First-principles data

Compound, Symmetry, Theory, Result
CaPd2Al9, I41/amd, r2SCAN, width of the hyperbolic region 0.00 eV; average imaginary part of the interband relative permittivity (800–2500 nm) 72
Ir₃Ge₂, Cmcm, r2SCAN, density of states at the Fermi level 0.30 per eV per atom